Calculated properties

We ran PBEsol on Al2Cu3 [R-3m, rhombohedral] and found that its volume is 13.1 Å³/atom. When 1T-SnSe2 [P-3m1] (+1.5% uniaxial strain along [1-100]) is calculated with revPBE+D3(BJ), the energy relative to the unstrained cell is 1.572 meV/atom and the uniaxial stress, positive in tension is 1.353 GPa. We ran LDA on HfTiSi2 [P21/m, monoclinic] and found that its density of states within about 0.2 eV of the Fermi level is 0.274 states/eV per atom. When FeNi2Sn3 [Cmmm, orthorhombic] is calculated with MACE-MPA-0 (machine-learned potential), the formation energy is -0.13 eV/atom.